{"formula": "Ta7Mo5", "sg": "Cmmm", "xc": "r²SCAN", "unscreened plasma frequency [eV]": 6.52, "rms band velocity at the Fermi level [×10⁵ m/s]": 6.05, "product of electrical resistivity ρ and carrier mean free path λ [×10⁻¹⁶ Ω m²]": 7.56, "minimum plasma frequency [eV]": 5.21, "plasma frequency along the direction where it is highest [eV]": 7.17, "ρ0λ along the best axis [×10⁻¹⁶ Ω m²]": 6.15}